Computed values

| formula | symmetry | case | functional | remark | result |
|---|---|---|---|---|---|
| Cr1 S4 Se2 W2 | #156 | - | r²SCAN | - | calculated Eg 0.7 eV |
| LaYV2O8 | I-4 | -3% biaxial strain in the (100) plane | r²SCAN | - | volume 12 Å^3/atom |
| Ca1 Li1 Sn1 | #139 | in the unit cell of CaLiBi | r²SCAN+SOC | doubtful | average DOS within approximately ±0.2 eV of the Fermi level 0.647 states/eV per atom |
| Cs2TiBr4Cl2 | I4/mmm | - | PET-OMat-S (machine-learned potential) | - | elastic stiffness coefficient c44 4.97 GPa; polycrystalline Poisson's ratio ν (Hill average) 0.287; aggregate compressional wave velocity VP 1.973 km/s; aggregate shear-wave velocity VS 1.078 km/s; Debye temperature from elastic constants 108.1 K |
| C2 Nb1 Ta1 Ti2 | #156 | - | DFT-LDA | - | calculated Eg 0.0 eV |
| Ac1 Ag2 La1 Se4 | #10 | - | r²SCAN | - | average electron effective mass 0.21 m0 |
| Li2 Na1 Nb1 Se4 | #121 | - | GGA-PBEsol | - | E_form -0.9 eV/atom |
| Cs2 Hg3 S8 Sn2 | #2 | - | HSE12s | - | calculated Eg 2.8 eV |
| Al2 Mg1 Sr1 Zn1 | #119 | - | PBEsol+D3(BJ) | - | volume 22 Å^3/atom |
| La2NiSb | Amm2 | - | r²SCAN | - | volume 28 Å^3/atom |
| Hf1 Ir1 Si2 | #31 | - | PET-OMat-S (machine-learned potential) | without LO-TO splitting | highest optical phonon frequency at Γ 371 cm⁻¹ |
| ordered In₀.₅Ga₀.₅Sn | #123 | - | r²SCAN | - | calculated Eg 0.0 eV |